formula  space group  method  remark  formation energy [eV/atom]
YHfB₄  Immm  MS2  doubtful: it includes the strain energy of another functional's geometry  -0.77